formula; space group; theory; valence-band separation E_v1 − E_v2 within the VBM spin channel [eV]
InNpCl5; C2/c; r2SCAN+rVV10; 0.00